According to SG4, In substituting for Sn in Ni2AuSn [I4/mmm] (1 in 8) (remark: doubtful: it includes the strain energy of another functional's geometry) has a ΔE_sub of 0.07 eV.
According to r2SCAN+D3(BJ), Pb_{In} (site 6 of 6) in In6Te2Se3S [P3m1, No. 156] (1 in 18) has a ΔE_sub of 1.31 eV.
According to r2SCAN+D3(BJ), W substituting for Sr (5-fold site) in Sr5O4 [I4/m] (1 in 20) has a ΔE_sub of 6.00 eV.
According to GGA-PBEsol, Si_{Fe} in D019 GaFe3 (1 in 18) has a ΔE_sub of -0.46 eV.
According to BEEF-vdW, Ru substituting for Ti in TiRh3 [Pm-3m] (1 in 8) has a ΔE_sub of 2.41 eV.
According to HSE06 hybrid DFT, Ge_{P} (site 3 of 3) in AlIn5P6 [C2, No. 5] (1 in 18) (remark: doubtful: it includes the strain energy of another functional's geometry) has a ΔE_sub of 2.17 eV.
According to PET-OMat-S (machine-learned potential), Zr_{Na} in Na [Im-3m, No. 229] (1 in 32) has a ΔE_sub of 3.00 eV.
At the HSE06+D3(BJ) level, Sb_{Sn} in Sn2TaHfS8 [C2/m, No. 12] (1 in 4) shows a ΔE_sub of 1.44 eV.
At the rev-vdW-DF2 level, Sn_{Mg} in MgGeO3 ilmenite (1 in 8) (remark: doubtful: it includes the strain energy of another functional's geometry) shows a ΔE_sub of 5.83 eV.
At the SevenNet-l3i5 (machine-learned potential) level, Ge_{P} in VCsP2S7 [C2, No. 5] (1 in 6) shows a ΔE_sub of -0.06 eV.
According to MACE-MPA-0 (machine-learned potential), Ag_{Pd} (site 3 of 3) in Sn3Pd4Sr2As [P-4m2, No. 115] (1 in 16) has a ΔE_sub of 0.97 eV.
According to r2SCAN+D3(BJ), Sn_{In} in InGeTe [R-3m, No. 166] (1 in 8) has a ΔE_sub of 1.07 eV.